glassy boron potassium silicon aluminum oxide (K/(B+K+Si+Al) = 0.26, Si/(B+K+Si+Al) = 0.22, Al/(B+K+Si+Al) = 0.09)
functional: r2SCAN+rVV10
remark: a learned potential made the glass
mean bond length: 2.097 Å
ΔEf: -2.68 eV atom⁻¹